{"compound": "Al₂Co₃Ti(0 1 0) surface", "space_group": "Cmmm, no. 65", "system": "6.1 Å thick film", "method": "r²SCAN", "average nearest-neighbor distance [Å]": 2.437, "film thickness (nucleus to nucleus) [Å]": 4.224, "separation of the closest pair of atoms [Å]": 2.383}
{"compound": "Mo₂TiSiC₄(112̄0) surface", "space_group": "P3m1, no. 156", "system": "8.3 Å thick film", "method": "r²SCAN", "average nearest-neighbor distance [Å]": 1.917, "film thickness (nucleus to nucleus) [Å]": 7.173, "separation of the closest pair of atoms [Å]": 1.784}